DFT results

second intermediate in the aqueous cleavage of the Si-Ge bond of SiH2(GeH3)-GeH3 (a cluster model of SiGe) by HO2⁻ (keeping its O-O bond), 3 further explicit waters, etchant at 1 mol/L, associative path; at this point: with the bond broken and a new group on the center by B3LYP-D4/C-PCM => silicon–germanium separation along the bond to the leaving group 4.230 Å, d(Si–O) of the new bond 1.698 Å, bond angle between the newly attached and departing groups 76 °
1st TS for Si-Ge cleavage with HF<sub>2</sub>⁻(aq) as the etching species and the SiH(OH)<sub>2</sub>-GeH<sub>3</sub> cluster standing in for SiGe, 3 further explicit waters, etchant at 1 mol/L, associative path; at this point: Si-F forms by B3LYP-D4/C-PCM => silicon–germanium separation along the bond to the leaving group 2.387 Å, imaginary frequency (absolute value) 83 1/cm, internuclear distance of the nascent Si–F bond 2.311 Å, angle between the incoming and leaving groups at the reaction center 78 °
the second intermediate in the aqueous cleavage of the Si-Ge bond of SiH2(OH)-Ge(GeH3)3 (a cluster model of SiGe) by HF2⁻, 3 further explicit waters, etchant at 1 mol/L, associative path; at this point: with the bond broken and a new group on the center by B3LYP-D4/C-PCM => silicon–germanium separation along the bond to the leaving group 4.744 Å, d(Si–F) of the new bond 1.631 Å, bond angle between the newly attached and departing groups 142 °
first transition state in the aqueous cleavage of the Si-Ge bond of Si(GeH3)(OH)2-GeH3 (a cluster model of SiGe) by HF with HCl, 3 further explicit waters, etchant at 1 mol/L, its parts already together, associative path; at this point: Si-F forms and H transfer by B3LYP-D4/C-PCM => silicon–germanium separation along the bond to the leaving group 2.398 Å, imaginary frequency (absolute value) 131 1/cm, internuclear distance of the nascent Si–F bond 2.081 Å, angle between the incoming and leaving groups at the reaction center 80 °
intermediate in the aqueous cleavage of the Si-Ge bond of SiHF2-GeH3 (a cluster model of SiGe) by water, 3 further explicit waters, in pure water, associative path; at this point: adduct by B3LYP-D4/C-PCM => silicon–germanium separation along the bond to the leaving group 2.400 Å, d(Si–O) of the new bond 1.713 Å, bond angle between the newly attached and departing groups 117 °
first intermediate in the aqueous cleavage of the Si-Ge bond of SiH2(GeH3)-GeH3 (a cluster model of SiGe) by HF with acetic acid, 3 further explicit waters, etchant at 1 mol/L, its parts already together, associative path; at this point: adduct by B3LYP-D4/C-PCM => silicon–germanium separation along the bond to the leaving group 2.539 Å, d(Si–F) of the new bond 1.866 Å, bond angle between the newly attached and departing groups 177 °
transition state 2 of the aqueous-phase SiH(GeH<sub>3</sub>)(OH)-GeH<sub>3</sub> + HF reaction (Si–Ge scission, cluster model of SiGe), 3 further explicit waters, etchant at 1 mol/L, associative path; at this point: Si-Ge breaks by B3LYP-D4/C-PCM => silicon–germanium separation along the bond to the leaving group 3.485 Å, imaginary frequency (absolute value) 55 1/cm
1st TS for Si-Ge cleavage with HF<sub>2</sub>⁻(aq) as the etching species and the SiH<sub>3</sub>-GeH<sub>3</sub> cluster standing in for SiGe, 3 further explicit waters, etchant at 1 mol/L, associative path; at this point: Si-F forms by B3LYP-D4/C-PCM => silicon–germanium separation along the bond to the leaving group 2.456 Å, imaginary frequency (absolute value) 107 1/cm, internuclear distance of the nascent Si–F bond 2.126 Å, angle between the incoming and leaving groups at the reaction center 180 °
first-formed intermediate in the aqueous reaction of H<sub>2</sub>F<sub>3</sub>⁻ with the SiGe model cluster SiH<sub>2</sub>(GeH<sub>3</sub>)-GeH<sub>3</sub> that breaks the silicon–germanium bond, 3 further explicit waters, etchant at 1 mol/L, associative path; at this point: adduct by B3LYP-D4/C-PCM => silicon–germanium separation along the bond to the leaving group 2.396 Å, d(Si–F) of the new bond 1.864 Å, bond angle between the newly attached and departing groups 91 °
intermediate in the aqueous oxidation of the Si-Ge bond of SiHF2-GeH3 (a cluster model of SiGe) by peracetic acid, 3 further explicit waters, etchant at 1 mol/L, multistep oxidation; at this point: adduct by B3LYP-D4/C-PCM => silicon–germanium separation along the bond to the leaving group 2.414 Å, d(Si–O) of the new bond 1.816 Å, bond angle between the newly attached and departing groups 84 °
first transition state in the aqueous oxidation of the Si-Ge bond of Si(GeH3)(OH)2-GeH3 (a cluster model of SiGe) by H2O2 with HCl, 3 further explicit waters, etchant at 1 mol/L, its parts already together, multistep oxidation; at this point: Si-O forms and H transfer by B3LYP-D4/C-PCM => silicon–germanium separation along the bond to the leaving group 2.406 Å, imaginary frequency (absolute value) 336 1/cm, internuclear distance of the nascent Si–O bond 1.881 Å, angle between the incoming and leaving groups at the reaction center 88 °
fourth intermediate in the aqueous cleavage of the Si-Ge bond of SiF3-GeH3 (a cluster model of SiGe) by OH⁻, 3 further explicit waters, etchant at 1 mol/L, associative path; at this point: with the bond broken and a new group on the center by B3LYP-D4/C-PCM => silicon–germanium separation along the bond to the leaving group 4.399 Å
fourth transition state in the aqueous cleavage of the Si-Ge bond of Si(GeH3)2F-GeH3 (a cluster model of SiGe) by F⁻, 3 further explicit waters, etchant at 1 mol/L, associative path; at this point: H transfer by B3LYP-D4/C-PCM => silicon–germanium separation along the bond to the leaving group 4.248 Å, imaginary frequency (absolute value) 1193 1/cm
third transition state in the aqueous oxidation of the Si-Ge bond of Si(GeH3)(OH)2-GeH3 (a cluster model of SiGe) by H2O2 with F⁻, 3 further explicit waters, etchant at 1 mol/L, its parts already together, multistep oxidation; at this point: Ge-O forms, O-O breaks and 2 H transfers by B3LYP-D4/C-PCM => silicon–germanium separation along the bond to the leaving group 4.420 Å, imaginary frequency (absolute value) 526 1/cm
first intermediate in the aqueous cleavage of the Si-Ge bond of Si(GeH3)(OH)2-GeH3 (a cluster model of SiGe) by F⁻ with NH4⁺, 3 further explicit waters, etchant at 1 mol/L, its parts already together, associative path; at this point: adduct by B3LYP-D4/C-PCM => silicon–germanium separation along the bond to the leaving group 2.479 Å, d(Si–F) of the new bond 1.811 Å, bond angle between the newly attached and departing groups 175 °
third saddle point along the reaction coordinate for Si–Ge cleavage by HF<sub>2</sub>⁻ in water (SiGe modeled as a Si(GeH<sub>3</sub>)F<sub>2</sub>-GeH<sub>3</sub> cluster), 3 further explicit waters, etchant at 1 mol/L, associative path; at this point: Si-Ge breaks by B3LYP-D4/C-PCM => silicon–germanium separation along the bond to the leaving group 3.280 Å, imaginary frequency (absolute value) 62 1/cm
first intermediate in the aqueous oxidation of the Si-Ge bond of SiH2(OH)-Ge(SiH3)3 (a cluster model of SiGe) by H2O2, 3 further explicit waters, etchant at 1 mol/L, multistep oxidation; at this point: adduct by B3LYP-D4/C-PCM => silicon–germanium separation along the bond to the leaving group 2.429 Å
the first intermediate in the aqueous cleavage of the Si-Ge bond of SiH2(GeH3)-GeH3 (a cluster model of SiGe) by OH⁻ with N(CH3)4⁺, 3 further explicit waters, etchant at 1 mol/L, its parts already together, associative path; at this point: adduct by B3LYP-D4/C-PCM => silicon–germanium separation along the bond to the leaving group 2.806 Å, d(Si–O) of the new bond 1.788 Å, bond angle between the newly attached and departing groups 174 °
second transition state in the aqueous oxidation of the Si-Ge bond of SiH2F-GeH3 (a cluster model of SiGe) by peracetic acid, 3 further explicit waters, etchant at 1 mol/L, multistep oxidation; at this point: Si-O forms, Ge-O forms, Si-Ge breaks and O-O breaks by B3LYP-D4/C-PCM => silicon–germanium separation along the bond to the leaving group 2.494 Å, imaginary frequency (absolute value) 485 1/cm, internuclear distance of the nascent Si–O bond 2.838 Å, angle between the incoming and leaving groups at the reaction center 105 °
second transition state in the aqueous oxidation of the Si-Ge bond of SiHF2-GeH3 (a cluster model of SiGe) by HO2⁻, 3 further explicit waters, etchant at 1 mol/L, multistep oxidation; at this point: Ge-O forms, Si-Ge breaks, O-O breaks and H transfer by B3LYP-D4/C-PCM => silicon–germanium separation along the bond to the leaving group 2.547 Å, imaginary frequency (absolute value) 401 1/cm
intermediate in the aqueous oxidation of the Si-Ge bond of Si(GeH3)(OH)2-GeH3 (a cluster model of SiGe) by H2O2 with NH3, 3 further explicit waters, etchant at 1 mol/L, its parts already together, multistep oxidation; at this point: adduct by B3LYP-D4/C-PCM => silicon–germanium separation along the bond to the leaving group 2.432 Å
first-formed intermediate in the aqueous reaction of HF<sub>2</sub>⁻ with the SiGe model cluster SiH<sub>2</sub>(OH)-Ge(SiH<sub>3</sub>)<sub>3</sub> that breaks the silicon–germanium bond, 3 further explicit waters, etchant at 1 mol/L, associative path; at this point: adduct by B3LYP-D4/C-PCM => silicon–germanium separation along the bond to the leaving group 2.419 Å, d(Si–F) of the new bond 1.827 Å, bond angle between the newly attached and departing groups 89 °
first intermediate in the aqueous cleavage of the Si-Ge bond of Si(GeH3)(OH)2-GeH3 (a cluster model of SiGe) by water (helped by NH3), 3 further explicit waters, etchant at 1 mol/L, associative path; at this point: adduct by B3LYP-D4/C-PCM => silicon–germanium separation along the bond to the leaving group 2.402 Å
the first intermediate in the aqueous cleavage of the Si-Ge bond of SiH2(OH)-GeH3 (a cluster model of SiGe) by OH⁻, 3 further explicit waters, etchant at 1 mol/L, associative path; at this point: adduct by B3LYP-D4/C-PCM => silicon–germanium separation along the bond to the leaving group 2.574 Å